{"formula": "K3GaF6", "sg": "P21/c", "xc": "r2SCAN shifted to the HSE06 gap", "n(0)": 1.40, "high-frequency dielectric constant": 1.96, "refractive index at 589 nm": 1.40, "zero-frequency electronic birefringence Δn(0)": 0.001, "Δn at 589 nm": 0.001, "Vd": 110}
{"formula": "ScPd2Pt", "sg": "P4/mmm", "xc": "r²SCAN", "mean atomic volume [Å3/atom]": 15.7}
{"formula": "Fr2NaSb", "sg": "P63/mmc", "xc": "r2SCAN+rVV10 shifted to the HSE06 gap", "n(0)": 2.75, "high-frequency dielectric constant": 7.54, "refractive index at 589 nm": 2.94, "zero-frequency electronic birefringence Δn(0)": 0.109, "Δn at 589 nm": 0.729, "direct absorption edge (α = 1 μm⁻¹) [eV]": 0.98}
{"formula": "La4AgAu", "sg": "P4/mcc", "xc": "r²SCAN", "dNN(La–Au) [Å]": 3.22, "dNN(La–Ag) [Å]": 3.28}
{"formula": "MnPSe3", "sg": "C2/m", "xc": "r2SCAN+rVV10", "elastic stiffness C11 [GPa]": 92.8, "elastic stiffness C12 [GPa]": 29.0, "elastic stiffness C13 [GPa]": 6.6, "elastic stiffness C22 [GPa]": 93.2, "elastic stiffness C23 [GPa]": 7.6, "elastic stiffness C33 [GPa]": 32.9}
{"formula": "Sr2Ni5Ga4", "sg": "Fmmm", "xc": "r²SCAN", "400–700 nm absorption cross section per volume of a sphere in water in the small-particle limit [μm²/μm³]": 23, "700–1350 nm absorption cross section per volume of a sphere in water in the small-particle limit [μm²/μm³]": 5.6}
{"formula": "CoRuP", "sg": "P4/nmm", "xc": "r²SCAN", "total magnetic moment per atom [μ_B/atom]": 0.62}
{"formula": "Ta2NbAl2", "sg": "P4/mbm", "xc": "r²SCAN", "N(EF) [per eV per atom]": 0.31}
{"formula": "Cu3Au4In", "sg": "I4/mmm", "xc": "r²SCAN", "bulk modulus B0 [GPa]": 141}
{"formula": "MgMn2O4 (magnesium manganite)", "sg": "Cc", "xc": "r2SCAN+U", "dNN(Mn–O) [Å]": 1.89, "dNN(Mg–O) [Å]": 1.97}
{"formula": "Cu2Te2O5Cl2", "sg": "P-4", "xc": "r2SCAN+U", "total magnetic moment per atom [μ_B/atom]": 0.00}
{"formula": "weberite-type Ag2ZnFeF7", "xc": "r2SCAN+U", "average QTAIM atomic volume of Ag [Å³]": 19.6, "average QTAIM atomic volume of Zn [Å³]": 8.5, "average QTAIM atomic volume of Fe [Å³]": 7.1, "average QTAIM atomic volume of F [Å³]": 13.2}